We ran DD-r²SCAN on a Va_Ga-Mg_Ga pair in alpha-GaN (M_tot = 3 μ_B at q = -1, M_tot = 2 μ_B at q = -2) (remark: the spin is unsure; the pair isn't bound at some charges) and found that its ε(−2/−1) − E_v is 1.96 eV and its E_c − ε(−2/−1) is 1.73 eV.

When In on P's site in zinc-blende InP (F-43m) (net spin 2 μB at charge +2 and 3 μB at charge +1) is calculated with DD-r²SCAN (remark: the spin is unsure), the ε(+1/+2) − E_v is 0.18 eV and the E_c − ε(+1/+2) is 1.30 eV.

When B on Ga's site next to a vacancy of As in zinc-blende GaAs (F-43m) (net spin 0 μB at charge +3 and 1 μB at charge +2) is calculated with r2SCAN meta-GGA (remark: one charge is never the lowest (negative U); this method missed its lab check), the ε(+2/+3) − E_v is 0.05 eV and the E_c − ε(+2/+3) is 0.91 eV.

We ran r2SCAN meta-GGA on a P_Si-Ge_Si pair in beta-Si3N4 (M_tot = 0 μ_B at q = +1, M_tot = 1 μ_B at q = 0) (remark: one charge is never the lowest (negative U); this method missed its lab check) and found that its ε(0/+1) − E_v is 3.88 eV and its E_c − ε(0/+1) is 1.11 eV.

We ran G0W0@r²SCAN + r²SCAN+rVV10 relaxation energies on Si on Te's site in Mg3CdTe4 (P-43m) (an ordered alloy) (remark: spin-orbit coupling matters here, and is left out; a charge may not be stable; an unsure finite-size correction; the host's gap may be too narrow; not converged with the cell's size; not checked against measurements) and found that its ε(+2/+4) − E_v is 0.40 eV.

When a Va_O-Y_Hf pair in ferroelectric orthorhombic HfO2 (charge-state-specific ground-state geometry) is calculated with HSE06 hybrid DFT (remark: not checked against measurements), the ε(0/+1) − E_v is 3.89 eV, the ∂(ε(+1/0) − E_VBM)/∂P is -7 meV/GPa and the linear pressure coefficient of E_CBM − ε(+1/0) is 16 meV/GPa.

We ran DD-RSH-CAM on P_i in orthorhombic Si2CN4 (#41) (remark: a lower state may be missing; this method missed its lab check) and found that its ε(0/+1) − E_v is 3.19 eV, its E_c − ε(0/+1) is 4.27 eV, its ε(−1/0) − E_v is 3.80 eV and its E_c − ε(−1/0) is 3.66 eV.

When N_O in HfZrO4 (#7) (O position, neighbour shell 2 Hf + 2 Zr averaging 2.19 Å, spin moment 0 μB at q = +5, 1 μB at q = +4, metastable at q = +5) is calculated with HSE06 hybrid DFT (remark: it has rearranged away from the named sites; one charge is never the lowest (negative U); an unsure charge correction; a lower structure may be missing; the host itself traps this carrier about as well), the ε(+4/+5) − E_v is 0.33 eV and the E_c − ε(+4/+5) is 5.29 eV.